Q: What does HSE06 hybrid DFT give for Hf2 S3 Sn1 Te3 [No. 156]?
A: The calculated E_gap is 0.00 eV.

Q: What does r²SCAN+SOC give for Mg1 S1 Se2 Zn2 [No. 36]?
A: The reciprocal of the direction-averaged inverse hole effective mass is 0.456 m_0.